compound & symmetry & case & method & remark & highest-frequency Γ mode without LO–TO splitting [cm^-1] \\
\hline
ordered InSe$_{0.75}$S$_{0.25}$ & R3m, #160 & +0.5% [11$\bar{2}$0] uniaxial strain & HSE06+D3(BJ) & without LO-TO splitting & 276 \\